Compound; Symmetry; System; Functional; Remark; Result
Ti3O; P312; biaxially strained by -2% in the (0001) plane; PBEsol; -; strain normal to the (0001) plane 1.185 %
V4AlSe8; F-43m; with the lattice vectors of V4AlS8; r²SCAN; -; "density of states within about 0.4 eV of the Fermi level 0.150 states/eV per atom; largest spin moment on one atom 1.284 μB"
HfZrMoN3; Imm2; -; PBEsol; -; energy of formation -1.3 eV per atom
HfZrSnS6; P3m1; +2.25% biaxial strain in the (0001) plane; r2SCAN+rVV10; -; calculated band gap 1.1 eV
Ti2CrN3; P-3m1; -; MACE-MPA-0 (machine-learned potential); without LO-TO splitting; top optical phonon 543 cm⁻¹
CdHgBr4; P-4m2; +1% biaxial strain in the (001) plane; PBE+D3(BJ); -; calculated smallest direct gap 1.679 eV
LaScAl2O6; Imm2; external pressure of 1.5 GPa; r2SCAN+rVV10; -; calculated band gap 4.2 eV
Hf3Nb2Al3; P63/mcm; with the lattice vectors of Ti3Nb2Al3; PBE; -; density of states within about 0.4 eV of the Fermi level 0.671 states/eV per atom